ωB97X-D3(BJ) predicts that gaseous Hf(OMe)3(OSiMe3)⁻ (doublet, anion of: trimethoxo(trimethylsiloxo)hafnium) (remark: the ion is at best metastable) has a maximum Hirshfeld α − β electron population of a single OMe ligand of 0.04 and a Hirshfeld (stockholder) spin population on the Me3SiO ligand of 0.06.